Computed values

the elementary step SiF(ads) + H(ads) → HF(ads) + Si(ads) on Mo(110) was studied in harmonic transition-state theory on RPBE//rev-vdW-DF2, where its log10 of the forward rate constant in s⁻¹ (200 °C, per site at unit coverages) equals -13.1, its log10 of the forward rate constant in s⁻¹ (300 °C, per site at unit coverages) equals -8.4, its log10 of the forward rate constant in s⁻¹ (400 °C, per site at unit coverages) equals -5.1 and its log10 of the backward rate constant in s⁻¹ (300 °C, per site at unit coverages) equals 7.4.
the elementary step hfac* → CF2C(O)CHC(CF3)O* + F* over Ru(0001) (hfac: hexafluoroacetylacetonate) was studied in harmonic transition-state theory on rev-vdW-DF2 (remark: this method missed its lab check on barriers), where its log10 of the forward rate constant in s⁻¹ (200 °C) equals 6.2, its log10 of the forward rate constant in s⁻¹ (300 °C) equals 7.4, its log10 of the forward rate constant in s⁻¹ (400 °C) equals 8.3 and its log10 of the backward rate constant in s⁻¹ (300 °C, per site at unit coverages) equals 2.2.
Within harmonic transition-state theory on rev-vdW-DF2, CH2CH(a) → CH2C(a) + H(a) on the Cu(111) facet (remark: this method missed its lab check on barriers) is found to have a log10 of the forward rate constant in s⁻¹ (200 °C) of 4.3, a log10 of the forward rate constant in s⁻¹ (300 °C) of 5.8, a log10 of the forward rate constant in s⁻¹ (400 °C) of 6.9 and a log10 of the backward rate constant in s⁻¹ (300 °C, per site at unit coverages) of 7.4.
Within harmonic transition-state theory on r2SCAN+rVV10//rev-vdW-DF2, the reaction Mo(N(CH3)2)N* → Mo(N(CH3)2)* + N* on Mo/N-terminated β-Mo2N(001) (remark: the same calculation in rev-vdW-DF2 missed its lab check on barriers) is found to have a log10 of the forward rate constant in s⁻¹ (200 °C) of -0.9, a log10 of the forward rate constant in s⁻¹ (300 °C) of 1.5, a log10 of the forward rate constant in s⁻¹ (400 °C) of 3.2 and a log10 of the backward rate constant in s⁻¹ (300 °C, per site at unit coverages) of 6.8.
the dissociation step *COOH → *CO + *OH on the (100) facet of CoSi terminated by both Co and Si was studied in harmonic transition-state theory on rev-vdW-DF2 (remark: this method missed its lab check on barriers; the saddle is mainly another motion than the bond's breaking), where its log10 of the forward rate constant in s⁻¹ (200 °C) equals 7.1, its log10 of the forward rate constant in s⁻¹ (300 °C) equals 8.2, its log10 of the forward rate constant in s⁻¹ (400 °C) equals 9.0 and its log10 of the backward rate constant in s⁻¹ (300 °C, per site at unit coverages) equals -3.3.
the reaction CH3N* → CH2N* + H* on Al/Sc-terminated Al3Sc(111) was studied in harmonic transition-state theory on RPBE//rev-vdW-DF2, where its log10 of the forward rate constant in s⁻¹ (200 °C) equals 3.6, its log10 of the forward rate constant in s⁻¹ (300 °C) equals 5.3, its log10 of the forward rate constant in s⁻¹ (400 °C) equals 6.4 and its log10 of the backward rate constant in s⁻¹ (300 °C, per site at unit coverages) equals 10.1.
the reaction Ti(N(CH3)2)Cl2* → Ti(N(CH3)2)Cl* + Cl* on Al-terminated Al3Ti(110) was studied in harmonic transition-state theory on RPBE//rev-vdW-DF2, where its log10 of the forward rate constant in s⁻¹ (200 °C) equals 8.1, its log10 of the forward rate constant in s⁻¹ (300 °C) equals 8.8 and its log10 of the forward rate constant in s⁻¹ (400 °C) equals 9.4.
Within harmonic transition-state theory on optB88-vdW//rev-vdW-DF2, the reaction CHOH* → HCO* + H* on Al-terminated γ-TiAl(110) (remark: the same calculation in rev-vdW-DF2 missed its lab check on barriers) is found to have a log10 of the forward rate constant in s⁻¹ (200 °C) of 10.5, a log10 of the forward rate constant in s⁻¹ (300 °C) of 10.9, a log10 of the forward rate constant in s⁻¹ (400 °C) of 11.2 and a log10 of the backward rate constant in s⁻¹ (300 °C, per site at unit coverages) of -2.1.
Within harmonic transition-state theory on r2SCAN+rVV10//rev-vdW-DF2, the reaction Al(EtCp)I2* → AlI2* + (EtCp)* on Al/Ir-terminated IrAl(110) (remark: the same calculation in rev-vdW-DF2 missed its lab check on barriers; the barrier may be too low, as DFT didn't follow the whole path; the barrier may be far too high, as the path may not begin at the reactant's lowest pose) is found to have a log10 of the forward rate constant in s⁻¹ (200 °C) of 1.7, a log10 of the forward rate constant in s⁻¹ (300 °C) of 3.7, a log10 of the forward rate constant in s⁻¹ (400 °C) of 5.1, a log10 of the backward rate constant in s⁻¹ (300 °C, per site at unit coverages) of 5.4 and a log10 of the reaction probability per collision from the gas (300 °C) of 0.0.
Within harmonic transition-state theory on optB88-vdW//rev-vdW-DF2, the reaction cyclo[CH2CH2CH2CHCH2CH2CHCH]* → cod* + H* on Si-terminated PtSi(011) (axes b < a < c) (cod: 1,5-cyclooctadiene) (remark: the same calculation in rev-vdW-DF2 missed its lab check on barriers) is found to have a log10 of the forward rate constant in s⁻¹ (200 °C) of -5.3, a log10 of the forward rate constant in s⁻¹ (300 °C) of -2.0, a log10 of the forward rate constant in s⁻¹ (400 °C) of 0.3 and a log10 of the backward rate constant in s⁻¹ (300 °C, per site at unit coverages) of -2.9.
the decomposition of surface-bound W(CH3)6 to surface-bound W(CH3)5 and CH3 on silicon-terminated tetragonal WSi2(112) was studied in harmonic transition-state theory on RPBE//rev-vdW-DF2 (remark: the reactant is unbound in this method, so this means little), where its log10 of the forward rate constant in s⁻¹ (200 °C) equals 12.5, its log10 of the forward rate constant in s⁻¹ (300 °C) equals 12.5 and its log10 of the forward rate constant in s⁻¹ (400 °C) equals 12.6.
Within harmonic transition-state theory on optB88-vdW//rev-vdW-DF2, the reaction HiPr-amd* → iPr-amd* + H* on Co/Si-terminated CoSi2(110) (HiPr-amd: N,N'-diisopropylacetamidine, iPr-amd: N,N'-diisopropylacetamidinate) (remark: the same calculation in rev-vdW-DF2 missed its lab check on barriers) is found to have a log10 of the forward rate constant in s⁻¹ (200 °C) of 6.3, a log10 of the forward rate constant in s⁻¹ (300 °C) of 7.6, a log10 of the forward rate constant in s⁻¹ (400 °C) of 8.5, a log10 of the backward rate constant in s⁻¹ (300 °C, per site at unit coverages) of 5.0 and a log10 of the reaction probability per collision from the gas (300 °C) of 0.0.
Within harmonic transition-state theory on r2SCAN+rVV10//rev-vdW-DF2, the reaction Rh(cod)* → Rh(cyclo[CH2CH2CHCHCH2CHCHCH])* + H* on Rh(111) precovered with 4.0 N per nm² (1.01 nm² cell, cod: 1,5-cyclooctadiene) (remark: the same calculation in rev-vdW-DF2 missed its lab check on clean surfaces' barriers; the barrier may be too low, as DFT didn't follow the whole path; the slab's lower magnetic state isn't used) is found to have a log10 of the forward rate constant in s⁻¹ (200 °C) of 2.4, a log10 of the forward rate constant in s⁻¹ (300 °C) of 4.3, a log10 of the forward rate constant in s⁻¹ (400 °C) of 5.6 and a log10 of the backward rate constant in s⁻¹ (300 °C, per site at unit coverages) of 7.8.
WOBr2(a) → WBr2(a) + O(a) on the W(110) facet was studied in harmonic transition-state theory on r2SCAN+rVV10//rev-vdW-DF2 (remark: the same calculation in rev-vdW-DF2 missed its lab check on barriers), where its log10 of the forward rate constant in s⁻¹ (200 °C) equals 9.5, its log10 of the forward rate constant in s⁻¹ (300 °C) equals 10.0, its log10 of the forward rate constant in s⁻¹ (400 °C) equals 10.3 and its log10 of the backward rate constant in s⁻¹ (300 °C, per site at unit coverages) equals 1.6.
Within harmonic transition-state theory on rev-vdW-DF2, the reaction Si3H8* + Cl* → SiH3SiH2SiH2* + HCl* on Si-terminated hexagonal MoSi2(10-11) (remark: this method missed its lab check on barriers; a lower path, on which other bonds change too, may exist) is found to have a log10 of the forward rate constant in s⁻¹ (200 °C, per site at unit coverages) of -4.9, a log10 of the forward rate constant in s⁻¹ (300 °C, per site at unit coverages) of -1.9 and a log10 of the forward rate constant in s⁻¹ (400 °C, per site at unit coverages) of 0.2.
Within harmonic transition-state theory on optB88-vdW//rev-vdW-DF2, the reaction Ir(CH2CHCHCH2)* + O* → Ir* + CH2CHCHCH2O* on Ir(211) (remark: the same calculation in rev-vdW-DF2 missed its lab check on barriers; the saddle is only one stage's, and another may be higher; a much lower path may exist; DFT didn't follow the whole path) is found to have a log10 of the forward rate constant in s⁻¹ (200 °C, per site at unit coverages) of -17.3, a log10 of the forward rate constant in s⁻¹ (300 °C, per site at unit coverages) of -12.1, a log10 of the forward rate constant in s⁻¹ (400 °C, per site at unit coverages) of -8.4 and a log10 of the backward rate constant in s⁻¹ (300 °C, per site at unit coverages) of -4.8.